(101) surface of α-cristobalite SiO₂ with 4.9 Q³ silanols/nm², band of the torsion of OH bonded to Hf (one mode per cell) at the reacting site before the step Hf-O-H* + TiCl4 → Hf-O-TiCl3* + HCl (earlier: HfCl4 binds at O-H and loses Cl as HCl, then H2O replaces the grafted group's Cl with OH, releasing HCl (three times)), 1.6 nm² cell by r2SCAN+rVV10 (remark: less sure, as it couples to atoms that were held) → share of the named motion in the band 76 %